DFT results

Formula & Symmetry & Case & Method & Remark & Result \\
\hline
Na2SeO & P-6m2 & at 10 GPa & BLYP & - & atomic volume 16.3 Å³ per atom \\
Co$_2$Mo & Fd$\bar{3}$m, No. 227 & - & DFT (LDA) & - & net magnetic moment μ 0.20 μB/atom \\
VBi$_2$AsO$_8$ & I$\bar{4}$, No. 82 & - & DFT-PBE & - & unit-cell parameter a 5.167 Å; unit-cell edge length c 11.82 Å; crystal density 7.070 g/cc; average nearest-neighbor distance 1.858 Å \\
Cd$_4$CaSrSb$_4$ & P$\bar{3}$m1, No. 164 & - & WC & doubtful: the gap is so narrow that the bands may be crossed or inverted & theoretical min. direct gap 0.097 eV \\